According to HSE06, ZnPtAl5 (space group P4/mmm) (on the lattice of MgPtAl5) (remark: doubtful: the k-mesh, or the interpolation on it, may be too coarse) has a density of states within about 0.2 eV of the Fermi energy of 0.402 states/eV per atom.
At the r2SCAN+rVV10 level, ZnZr<sub>2</sub>Mg<sub>2</sub> (space group #139) shows a density of states within about 0.2 eV of the Fermi energy of 0.647 states/eV per atom.
At the r2SCAN+SOC level, AgCu2Bi (space group Pmmn) shows a density of states within about 0.2 eV of the Fermi energy of 0.302 states/eV per atom.
At the PBEsol level, ScMnCuPt (space group F-43m) shows a density of states within about 0.2 eV of the Fermi energy of 0.642 states/eV per atom, a Fermi-surface average of v<sub>F</sub> of 4.888 10⁵ m/s, a near-E<sub>F</sub> spin polarization of -13.08 %, a modulus of rigidity (Hill average) of 29.34 GPa, an aggregate Young's modulus Y (VRH) of 82.17 GPa and an elastic modulus C<sub>11</sub> of 148.0 GPa.